Sn2BiSbSe5 (space group Cm) was studied in r²SCAN, where its lattice constant a equals 13.35 Å, its lattice constant b equals 5.895 Å and its lattice constant c equals 9.411 Å.

Within PBEsol, the monoclinic BiIn$_3$S$_6$(010) surface (space group P2$_1$/m, No. 11) (slab thickness = 5.8 Å) is found to have an ionization energy of 5.5 eV.